Computed values

Re in P6_3/mmc, hexagonal, C interstitial defect (C_i), most stable site, C next to 6 Re, C taken from CH4 with release of H2 by r2SCAN+rVV10 on rescaled r2SCAN geometries (remark: the same calculation in r2SCAN missed its lab check on heats of solution) => energy of solution ΔE_sol (ZPE not included) 1.37 eV, energy of dissolution (r2SCAN ZPVE included) 0.83 eV